Calculated properties

r2SCAN with HSE06 band edges predicts that a W$_\text{i}$ center in scheelite strontium tungsten oxide (I4$_{1}$/a, No. 88) (optimal growth conditions for forming the defect) (remark: further charges may be stable) has a ΔE$_{f}$(q = +1) with the Fermi energy at the VBM of 0.96 eV.
r2SCAN with HSE06 band edges gives a Fe$_\text{Hf}$ center in Hf$_{2}$ON$_{2}$ (P1, No. 1) (1a site (0.04, 0.25, 0.78), most favorable growth conditions for the defect) (remark: further charges may be stable) a ΔE$_{f}$(q = +2) with the Fermi energy at the VBM of 3.19 eV, a ΔE$_{f}$(q = +1) with the Fermi energy at the VBM of 2.72 eV, a ΔE$_{f}$(q = 0) with the Fermi energy at the VBM of 3.23 eV, a ΔE$_{f}$(q = -1) with the Fermi energy at the VBM of 4.36 eV, a ΔE$_{f}$(q = -2) with the Fermi energy at the VBM of 6.28 eV and a ΔE$_{f}$(q = -3) with the Fermi energy at the VBM of 9.48 eV.